Simulation summary

At the DFT-r2SCAN level, TaScC [Pmmn] shows a magnetic moment per atom of 0.00 μB per atom.
At the r2SCAN+rVV10 with independent particles and HSE06's gap, where absorption reaches 1 per μm level, ZnHgCa2S4 [I-42m] (remark: by direct transitions alone, 0.16 eV above the indirect gap) shows an optical absorption edge taken at α = 1 μm⁻¹ of 2.72 eV.
According to AMSET without the carriers' screening of phonons (r2SCAN's bands fitted to HSE06's, with spin-orbit coupling), MgAg2GeS4 [I-4] has a polar optical phonon (POP) fraction of intrinsic electron scattering at 900 K of 91 %, a thermoelectric power factor (PF) anisotropy ratio, best/worst axis, with electron doping optimised for the best axis (AMSET, T = 900 K) of 1.0, an n-type PF_max at 900 K (AMSET, best axis) of 4.5 μW/(cm K²), an electron conductivity σ_n at 900 K (10¹⁹ electrons/cm³, AMSET) of 53 S/cm and an electron mobility at n = 10¹⁹ cm⁻³ and 900 K (AMSET) of 33 cm²/(V s).
According to DFT-r2SCAN, TiNbC2 [R-3m] has a relative spread of the superconducting gap over the Fermi surface (r2SCAN, with any SOC correction) of 37 %, a clean-limit London penetration depth (r2SCAN, with any spin-orbit correction) of 42 nm, a clean-limit coherence length (r2SCAN, with any SOC correction) of 120 nm, a product λ⟨ω²⟩ of EPC constant and mean square phonon frequency in r2SCAN, with any SOC correction of 1313 meV² and a logarithmic average phonon frequency ω_log of 36.4 meV.
According to DFT-HSE06, Cu2Pr4O7 [C2/m] (remark: 4f levels left out) has a calculated direct band gap of 3.58 eV.
At the r2SCAN+rVV10 level, PbSi3Te4 [R3m] shows a lattice thermal conductivity along the a axis at room temperature from the Boltzmann transport equation with r2SCAN of 1.13 W m-1 K-1, a κ_lat,b (300 K, BTE, r2SCAN) of 1.13 W m-1 K-1, a lattice thermal conductivity along [001] at room temperature obtained by solving the BTE with r2SCAN force constants of 0.94 W m-1 K-1, a phonon MFP at 50% of cumulative κ_L at room temperature from the Boltzmann transport equation with r2SCAN of 5.6 nm, an isotopically pure average lattice thermal conductivity at room temperature (r2SCAN, BTE) of 1.07 W m-1 K-1 and a τ_4ph⁻¹/τ_tot⁻¹ for heat-carrying modes (r2SCAN-BTE, T = 300 K) of 14.6 %.
At the DFT-HSE06 level, Cd2GeTe4 [I-4] shows a calculated direct band gap of 1.29 eV.
According to DFT-r2SCAN, In7Ni2La3 [Cmmm] has a cell volume per atom of 24.9 Å3/atom.
According to r2SCAN+rVV10, the (11-20) face of Rh3HoSi7 [R-3c] has an E_surf of 1.80 J m-2.
According to DFT-HSE06, Ni-diopside (NiCaSi2O6) has a phonon mean free path at 50% cumulative lattice thermal conductivity at room temperature (BTE, HSE06) of 24.8 nm and a four-phonon scattering fraction for heat-carrying phonons at room temperature (BTE, HSE06) of 7.0 %.
At the DFT-HSE06 level, SnNd2Te [I4_1/amd] shows a formation energy of -1.35 eV atom⁻¹.
At the phonons at Γ and the response to a field (r2SCAN) level, AlHg2AgS4 [I-4] shows a static dielectric constant used in AMSET of 14.5 and an effective polar optical phonon energy ħω_po of 21 meV.